According to LDA, the neutral Sn vacancy (V_Sn) in CaZnSn (F-43m) (24-atom cell) has a near-Fermi-level density of states (DOS, window half-width ≈ 0.4 eV) of 0.233 states/eV per atom.
According to PBEsol, ordered PbSnSe0.5Te0.75S0.75 (Pm) has a median energy of optical excitations of 1.707 eV and an enthalpy of mixing ΔH_mix from the R3m end members Pb2Sn2SeTe3 and Pb2Sn2SeS3 of 46.07 meV/atom.